formula & space group & case & method & near-Fermi-level density of states (DOS, window half-width ≈ 0.4 eV) [states/eV per atom] \\
\hline
Ru5GeSi4 & R-3m & - & WC & 0.172 \\
IrCu$_2$Al$_3$ & Cmmm & - & WC & 0.252 \\
ordered Ta$_{0.2}$Nb$_{0.8}$N & P-6m2 & neutral point defect V$_\text{Ta}$, calculated in a cell of 40 atoms & DFT (PBE) & 0.222 \\
Si2CGe & P-4m2 & - & MS2 & 0.113 \\